formula & space group & case & functional & energy of substitution [eV] \\
\hline
KSrRhH6 & F-43m & Ir substituting for Rh, 1 in 8 & r²SCAN+D3(BJ)-ATM & -0.60 \\